{"compound": "ScGa3In2N6", "space_group": "Pm, #6", "method": "LDA", "remark": "doubtful: it includes the strain energy of another functional's geometry", "ΔH_mix relative to Sc2InN3 (P21/m) and Ga2InN3 (P21/m) [meV per atom]": -22.65}
{"compound": "Sc3GaIn2N6", "space_group": "Pm, #6", "method": "LDA", "remark": "doubtful: it includes the strain energy of another functional's geometry", "ΔH_mix relative to Sc2InN3 (P21/m) and Ga2InN3 (P21/m) [meV per atom]": 7.220}